| Formula | Case | Method | Remark | Molecular adsorption energy (negative if bound) [eV] |
|---|---|---|---|---|
| a-SiO2 (4.1 OH/nm²) | HfCl4 adsorbed on a full inhibitor layer of tris(dimethylamino)(methyl)silane (bound by SiMe(NMe2)3 + H* → SiC5H15N2* + C2H7N; 1.4 per nm²), less one molecule per cell,, 1.45 nm² cell | rev-vdW-DF2//r2SCAN+rVV10 | not checked against measurements; one patch of a glass that a learned potential made; the slab has a lower form | -1.19 |